Calculated properties

Crystal; Space group; Case; expt.; Functional; Remark; Calculated bandgap [eV]
C5Nb2Si2Ta; P3m1; -; -; HSE06; -; 0.00
LaBr2I; R-3m; -; -; HSE06+D3(BJ); -; 3.29
K2RbSc3Se6; Cm; -; -; HSE06; -; 2.41
linzhiite (iron disilicide); -; +1% uniaxial strain along [001]; unstrained FeSi2 (β, Cmce): band gap 0.85 eV (direct); LAK; -; 0.00
BaPdH6; R-3m; -; -; HSE06; -; 3.13
F2Ga2MoO8W; P-4m2; +1.6% uniaxial strain along [100]; -; rev-vdW-DF2; -; 3.28
Au2O8Pb5; I4/mmm; -; -; HSE12s; -; 0.73
HgLuO2Y; I4mm; on the lattice of YLuAgO2; -; HSE06; -; 0.00
BiCd2O6Y; R3; -; -; M05-2X; -; 5.88
Ga4O7Sr; C2/c; -; -; r²SCAN; -; 3.21
Cu2Rb2SeTe; Amm2; -; -; HISS; -; 2.80
CoCu2Se4Si; Fmm2; -; -; OFR2; doubtful: so small a gap may close between the k-points; 0.02
HfS2Se2Sn; C2/m; -; -; r2SCAN+rVV10; doubtful: the gap is so narrow that the bands may be crossed or inverted; 0.12
CuLi5O4; C2/m; -; -; PBEsol+DMFT; -; 1.85
Cu2O6RbSc3; C2/m; -; -; AK13; -; 2.99
Ga2NTi6; I4/mmm; -; -; HLE17; -; 0.00
IrSi2; Pnnm; -; -; r2SCAN+rVV10; -; 0.00
Ag2CaGeS4; I222; -0.75% uniaxial strain along [100]; -; HSE06; -; 1.34
GaHf2N; R3m; -; -; HSE06; -; 0.00
BaI6RbSrTl; R3; -; -; HSE06; -; 4.75
HfNb2O7; Pa-3; on the lattice of HfV2O7; -; HSE06; -; 5.52
Ti4C; Pm-3m; -; -; HSEsol; -; 0.00
PPt3Y; P4mm; -; -; HSEsol; -; 0.00
SrCaO2; P4/mmm; -; -; HSE06; -; 4.92
AgAlGaKS4; I-4; -; -; GW (G0W0 from PBEsol); -; 2.54
AuPt; Pmmn; -; Au0.5Pt0.5 (alloy): band gap 0 eV (metallic, no gap); HSE12s; -; 0.00
ScNi4Pb; Cmmm; -; -; LDA; -; 0.00
Au2Ti; P4/nmm; -; -; HSE06; -; 0.00
Al4FeMn3; P4/mmm; +3% biaxial strain in the (110) plane, other dimensions held; -; PBEsol+DMFT; -; 0.00
As4In4SZn; R3m; on the lattice of ZnIn4P4S; -; HSE12s; -; 0.88
SeTe2; P1; -1% biaxial strain in the (001) plane; -; HSE06+D3; -; 1.09
Pb3SnTe4; P4/mmm; -; -; GW (G0W0 from r2SCAN); -; 0.66